DFT (r2SCAN) predicts that CsPtCoF5 in Imma has a magnetic moment of 0.0 μ_B/atom. DFT (LDA) predicts that Pd₂Ge (palladium germanide) in #194 has a formation energy of -0.4 eV atom⁻¹. DFT-PBE gives RuCo₅ intermetallic in #10 a magnetic moment of 1.4 μ_B/atom. r²SCAN+rVV10 predicts that Rb2NiTe2 in Immm (-2% uniaxial strain along [010]) has a volume of 33 Å³ per atom.